DFT results

Calculations on a tin–fluorine defect pair (Sn_Si–F_i) in α-quartz SiO2 (space group P3221) (charge 0, spin 1/2, about C1 symmetry, nucleus: F with 1 Sn at 2.02 Å and 1 O at 2.06 Å, part of the defect, 2.06 Å from the atom with the most spin) with DD-PBE0 on HSE06 geometries (remark: HSE06, which gave the structure, may spread the hole too far) yield an isotropic ¹⁹F hyperfine coupling a of 360 MHz, an axial ¹⁹F hyperfine coupling b (A∥ = a + 2b) of 447 MHz and a net spin on the atom (in its Voronoi cell) of 0.216 electrons.